Simulation summary

FeMoCl6 [R3, rhombohedral], transition: Curie
functional: r2SCAN+U linear response
TC^MFA (linear response): 455 K
Weiss temperature from linear-response exchange parameters: -436 K
spin-wave bandwidth (linear response): 74 meV

MgMoTeO6 [P21212]
functional: r2SCAN+rVV10
density ρ: 4.91 g cm⁻³
cohesive energy (E_coh): 5.10 eV per atom